{"formula": "tetragonal ScTiGe", "sg": "I4/mmm, #139", "xc": "r2SCAN", "average spin moment per Sc atom including induced moments [μB]": 0.45, "average spin moment per Ti atom including induced moments [μB]": 1.16}
{"formula": "VPd14Al", "sg": "P4/mmm", "xc": "r2SCAN", "average spin moment per V atom including induced moments [μB]": 1.1}
{"formula": "triclinic InCrSbF6", "sg": "P1, #1", "xc": "r2SCAN+U+rVV10", "average spin moment per Cr atom including induced moments [μB]": 4}
{"formula": "triclinic RbZn2MnCl8", "sg": "P-1, #2", "xc": "r2SCAN+U+rVV10", "average spin moment per Mn atom including induced moments [μB]": 4}